Simulation summary

Within HSE06 on r²SCAN geometries, an H atom (neighbours Zn at 1.87 Å (which has 3 O), In at 1.95 Å (5 O); nearest O at 2.68 and 2.70 Å) at interstitial H (charge -1; as H on metal; nearest metals Zn at 1.9 Å, In at 1.9 Å, Ga at 2.6 Å, In at 2.8 Å and Zn at 2.8 Å) in a-In–Ga–Zn–O with cation ratio In:Ga:Zn = 1:3:2 (remark: such values missed their lab check, which had only other elements; a learned potential made the glass; usually not the lowest form at this charge; includes a lasting rearrangement of the glass) is found to have a ²H C_Q of 0.039 MHz and an asymmetry parameter η of the electric field gradient tensor of 0.02. Within HSE06 on r²SCAN geometries, a Zn atom (bonded to 4 O; 3.35 Å from the defect) at an O vacancy holding one H (charge +1; as H on metal; the missing O was bonded to 2 In and 1 Zn; nearest metals Zn at 1.8 Å, In at 2.1 Å, Zn at 2.7 Å, In at 2.7 Å and Zn at 2.9 Å) in a-In-Zn-O (cation ratio In:Zn = 1:3) (remark: such values missed their lab check; a learned potential made the glass; includes a lasting rearrangement of the glass) is found to have a zinc-67 quadrupolar coupling C_Q of -22.9 MHz. gallium sesquioxide (Ga2O3) [C2/m, No. 12] (β-Ga2O3 prototype, lattice parameters b < c < a, monoclinic angle β = 104°, equal biaxial tensile strains in (100), σ⊥ = 0) was studied in RPBE (remark: past the first instability in r2SCAN), where its average in-plane true stress at 6.8% biaxial strain equals 9.83 GPa, its average in-plane true stress at 7.4% biaxial strain equals 9.77 GPa and its average in-plane true stress at 8% biaxial strain equals 9.09 GPa. A Ga atom (bonded to 4 O; 2.73 Å from the defect) at interstitial H (charge +1; as a hydroxyl; nearest metals In at 2.5 Å, In at 2.7 Å, In at 2.7 Å, Zn at 2.7 Å and Ga at 2.7 Å) in a-InGaZnO4 (cooling rate 3 K/ps) was studied in LAK on r²SCAN geometries (remark: such values missed their lab check; a learned potential made the glass), where its ⁷¹Ga quadrupole coupling constant (C_Q) equals 13.6 MHz. Within harmonic transition-state theory on r²SCAN+rVV10//rev-vdW-DF2, Ta(CH3)* → Ta(CH2)* + H* on the Al-terminated Al3Ta(110) surface (remark: the same calculation in rev-vdW-DF2 missed its lab check on barriers; the barrier may be too low, as DFT didn't follow the whole path) is found to have a log10 k_fwd (s⁻¹) at 200 °C of 5.6, a log10 k_fwd (s⁻¹) at 300 °C of 6.8, a log10 k_fwd (s⁻¹) at 400 °C of 7.6 and a base-10 logarithm of the per-site reverse rate constant in s⁻¹ at 300 °C and unit coverages of 10.0. Within HSE06+rVV10 on r²SCAN+rVV10 geometries, one Pd atom on free-standing pristine monolayer 1H-MoS2, at 4% biaxial tension (remark: the same calculation in r2SCAN+rVV10 missed its lab check) is found to have an Eb at the lowest-energy site, relative to the free atom (positive = bound) of 2.38 eV and a saddle-point energy for passing through, measured from the free-atom limit of 0.53 eV. C on S's site beside C on S's site in the same plane in free-standing monolayer 2H-MoS2 was studied in HSE06 hybrid DFT (remark: such sites, shapes and spins missed their lab check), where its overall spin moment when the charge is +1 equals 1 μ_B, its overall spin moment when the charge is 0 equals 0.0 μ_B, its overall spin moment when the charge is -1 equals 1 μ_B and its overall spin moment when the charge is -2 equals 2 μ_B. Within r²SCAN-D4//ωB97X-D3(BJ), the gas-phase ion-pair formation e⁻ + TaCl5(NCMe) → TaCl4(NCMe)⁺ + Cl⁻ + e⁻ (NCMe: acetonitrile) (remark: not checked against measurements) is found to have a 0 K thermochemical threshold energy of 6.46 eV. t-Hf0.5Zr0.5O2:In (P42/nmc) with 12.5% In on the cation sublattice and 3.12% charge-compensating V_O on the O sublattice (zero stress, one Hf14Zr14In4O62 special quasirandom structure (SQS)) was studied in r²SCAN+rVV10, where its mass per unit volume equals 8.135 g cm⁻³. Within HISS, substitutional N at the O site in a-InGaZnO with In:Ga:Zn = 5:1:3 (O site originally coordinated by Ga (1.79 Å), Zn (1.88 Å) and In (2.10 Å)) (remark: a learned potential made the glass; not checked against measurements, and a related check on crystals missed; a single hole may be bound too weakly; one site in one model) is found to have a trap depth Ec − Et (+1/0) of 0.41 eV, a trap depth Ec − Et (0/-1) of 0.07 eV, a trap level Et − Ev (+1/0) of 2.55 eV and a trap level Et − Ev (0/-1) of 2.89 eV. Within PBE0-D3(BJ), gaseous MoCl5(NHtBu) is found to have a permanent dipole moment of 5.50 D, an energy of the highest occupied molecular orbital of -8.15 eV, a calculated HOMO-LUMO separation of 3.11 eV, a ZPE of 381.2 kJ mol⁻¹, a standard molar entropy at 298 K of 537 J/(mol K) and a harmonic wavenumber of the strongest infrared band of 385 cm-1. the aqueous cleavage of the Si-N bond of Si(NH2)2(OH)-NHSiH3 (a cluster model of silicon nitride) by water (helped by H2PO4⁻) (3 further explicit waters, etchant at 1 mol/L, associative path) was studied in PBE0-D3(BJ)/SMD//B3LYP-D4 (remark: this method missed its lab check), where its free energy of the pre-reaction complex with respect to the isolated reactants at 25 °C equals -4.0 kJ mol⁻¹, its Gibbs energy of activation Δ‡G for TS1 measured from the isolated reactants (formation of the Si-O bond, 25 °C) equals 23.0 kJ mol⁻¹, its relative Gibbs energy of intermediate 1 (adduct, 25 °C, separated reactants = 0) equals -34.2 kJ mol⁻¹, its Gibbs free energy of TS2 (2 H transfers) relative to the separated reactants at 25 °C equals -5.6 kJ mol⁻¹, its ΔG(separated reactants → adduct Int2) at 25 °C equals -40.6 kJ mol⁻¹ and its free-energy change at 25 °C on going from the isolated reactants to the third transition state (formation of the Si-O bond) equals 2.5 kJ mol⁻¹.